Computed values

Formula & Space group & Theory & Δn (HSE06) & Index of refraction calculated with HSE06 & lab value \\
\hline
GdAgTi2O6 & Pmn21 & HSE06, on the structure from r2SCAN, of the electrons alone, at long wavelengths & 0.069 & 2.334 & - \\
triclinic Sr$_{2}$CaHgB$_{4}$O$_{10}$ & P-1 & HSE06, on the structure from r2SCAN, of the electrons alone, at long wavelengths & 0.123 & 1.693 & - \\
CdI2-type GeI2 & P-3m1 & HSE06, on the structure from r2SCAN+rVV10, of the electrons alone, at long wavelengths & 0.558 & 2.652 & - \\
siliceous ferrierite (silica) & Immm & HSE06, on the structure from r2SCAN, of the electrons alone, at long wavelengths & 0.032 & 1.362 & SiO2 (cristobalite): refractive index 1.487 (at 589 nm); SiO2 (quartz (amethyst), P3121): size of the birefringence 0.009 (single crystal) \\
trigonal SbAsTe$_{2}$S & P3m1 & HSE06, on the structure from r2SCAN+rVV10, of the electrons alone, at long wavelengths & 1.755 & 4.821 & - \\
O1-NiO2 & P-3m1 & HSE06, on the structure from r2SCAN+rVV10, of the electrons alone, at long wavelengths & 1.570 & 2.998 & - \\
HfTiO2S2 & P21 & HSE06, on the structure from r2SCAN+rVV10, of the electrons alone, at long wavelengths & 0.055 & 2.801 & - \\